- Fr2MoOCl5 (I4mm, No. 107): r2SCAN+U+rVV10 calculated band gap 2.5 eV